{"formula": "Ga₂Hf₆N₅Y₄ (0 0 1)", "sg": "C2/m", "xc": "PBEsol", "γ_surf [J/m²]": 1.5}